Crystal & Symmetry & System & Functional & Formation energy with Fermi level in mid gap [eV] \\
\hline
ordered MgSiAs$_{0.5}$P$_{1.5}$ & C2, #5 & Li incorporated on the Mg sublattice, growth conditions giving the lowest defect formation energy & r²SCAN with HSE06 band edges & 0.67 \\